First-principles data

DFT (r2SCAN) predicts that Rh4Y3Zn in P4/mmm, #123 has a Fermi-level DOS projected onto Y 4d orbitals (per eV per Y atom) of 0.28, a Fermi-level DOS projected onto Rh 4d orbitals (per eV per Rh atom) of 0.27 and a Fermi-level DOS projected onto Zn 3d orbitals (per eV per Zn atom) of 0.007.

DFT (r2SCAN) gives Hf6VBi2 in P-62m a Fermi-level DOS projected onto Hf 5d orbitals (per eV per Hf atom) of 0.56, a Fermi-level DOS projected onto V 3d orbitals (per eV per V atom) of 0.84, a Fermi-level DOS projected onto Bi 6s orbitals (per eV per Bi atom) of 0.004 and a Fermi-level DOS projected onto Bi 6p orbitals (per eV per Bi atom) of 0.055.

DFT (r2SCAN) gives CaMnNiP2 in I-4m2, #119 a Fermi-level DOS projected onto Ca 3d orbitals (per eV per Ca atom) of 0.20, a Fermi-level DOS projected onto Mn 3d orbitals (per eV per Mn atom) of 0.69, a Fermi-level DOS projected onto Ni 3d orbitals (per eV per Ni atom) of 0.56 and a Fermi-level DOS projected onto P 3p orbitals (per eV per P atom) of 0.26.

DFT (r2SCAN) predicts that Ti6FeAl2 in P-62m has a Fermi-level DOS projected onto Ti 3d orbitals (per eV per Ti atom) of 1.10, a Fermi-level DOS projected onto Fe 3d orbitals (per eV per Fe atom) of 0.58 and a Fermi-level DOS projected onto Al 3p orbitals (per eV per Al atom) of 0.25.

DFT (r2SCAN) gives GaSc in Cmmm, #65 a Fermi-level DOS projected onto Sc 3d orbitals (per eV per Sc atom) of 0.62, a Fermi-level DOS projected onto Ga 4s orbitals (per eV per Ga atom) of 0.029 and a Fermi-level DOS projected onto Ga 4p orbitals (per eV per Ga atom) of 0.18.

r²SCAN+rVV10 gives Mn2IrTe6 in P-31m a Fermi-level DOS projected onto Mn 3d orbitals (per eV per Mn atom) of 0.11, a Fermi-level DOS projected onto Ir 5d orbitals (per eV per Ir atom) of 0.17, a Fermi-level DOS projected onto Te 5s orbitals (per eV per Te atom) of 0.005 and a Fermi-level DOS projected onto Te 5p orbitals (per eV per Te atom) of 0.32.

DFT (r2SCAN) gives CuAu5Al in Cmcm a Fermi-level DOS projected onto Cu 3d orbitals (per eV per Cu atom) of 0.098, a Fermi-level DOS projected onto Au 5d orbitals (per eV per Au atom) of 0.077 and a Fermi-level DOS projected onto Al 3p orbitals (per eV per Al atom) of 0.36.

r²SCAN+rVV10 predicts that La2C in Cmce has a Fermi-level DOS projected onto La 5d orbitals (per eV per La atom) of 0.67, a Fermi-level DOS projected onto La 4f orbitals (per eV per La atom) of 0.056 and a Fermi-level DOS projected onto C 2p orbitals (per eV per C atom) of 0.089.

DFT (r2SCAN) gives TiTaCrRh in F-43m a Fermi-level DOS projected onto Ti 3d orbitals (per eV per Ti atom) of 0.26, a Fermi-level DOS projected onto Ta 5d orbitals (per eV per Ta atom) of 0.21, a Fermi-level DOS projected onto Cr 3d orbitals (per eV per Cr atom) of 0.24 and a Fermi-level DOS projected onto Rh 4d orbitals (per eV per Rh atom) of 0.22.

DFT (r2SCAN) predicts that ErRuSi in Pnma has a Fermi-level DOS projected onto Er 5d orbitals (per eV per Er atom) of 0.71, a Fermi-level DOS projected onto Ru 4d orbitals (per eV per Ru atom) of 0.81 and a Fermi-level DOS projected onto Si 3p orbitals (per eV per Si atom) of 0.49.

DFT (r2SCAN) gives Ba3Ir2LuO9 in P63/mmc, #194 a Fermi-level DOS projected onto Ba 5d orbitals (per eV per Ba atom) of 0.044, a Fermi-level DOS projected onto Lu 5d orbitals (per eV per Lu atom) of 0.020, a Fermi-level DOS projected onto Lu 4f orbitals (per eV per Lu atom) of 0.017, a Fermi-level DOS projected onto Ir 5d orbitals (per eV per Ir atom) of 0.98 and a Fermi-level DOS projected onto O 2p orbitals (per eV per O atom) of 0.22.

DFT (r2SCAN) gives FeNi2Pt3 in Cmmm a Fermi-level DOS projected onto Fe 3d orbitals (per eV per Fe atom) of 0.37, a Fermi-level DOS projected onto Ni 3d orbitals (per eV per Ni atom) of 1.15 and a Fermi-level DOS projected onto Pt 5d orbitals (per eV per Pt atom) of 0.41.

DFT (r2SCAN) predicts that CuGeMg in P4/nmm, #129 has a Fermi-level DOS projected onto Cu 3d orbitals (per eV per Cu atom) of 0.13, a Fermi-level DOS projected onto Ge 4s orbitals (per eV per Ge atom) of 0.025 and a Fermi-level DOS projected onto Ge 4p orbitals (per eV per Ge atom) of 0.57.

r²SCAN+rVV10 gives La8OP3S4 in R-3m, #166 a Fermi-level DOS projected onto La 5d orbitals (per eV per La atom) of 0.55, a Fermi-level DOS projected onto La 4f orbitals (per eV per La atom) of 0.10, a Fermi-level DOS projected onto P 3p orbitals (per eV per P atom) of 0.070, a Fermi-level DOS projected onto O 2p orbitals (per eV per O atom) of 0.037 and a Fermi-level DOS projected onto S 3p orbitals (per eV per S atom) of 0.055.

DFT (r2SCAN) predicts that Ir2Y2Zn in C2/c, #15 has a Fermi-level DOS projected onto Y 4d orbitals (per eV per Y atom) of 0.41, a Fermi-level DOS projected onto Ir 5d orbitals (per eV per Ir atom) of 0.29 and a Fermi-level DOS projected onto Zn 3d orbitals (per eV per Zn atom) of 0.012.

DFT (r2SCAN) predicts that Y4AuAl3 in P4/mmm has a Fermi-level DOS projected onto Y 4d orbitals (per eV per Y atom) of 0.67, a Fermi-level DOS projected onto Au 5d orbitals (per eV per Au atom) of 0.17 and a Fermi-level DOS projected onto Al 3p orbitals (per eV per Al atom) of 0.26.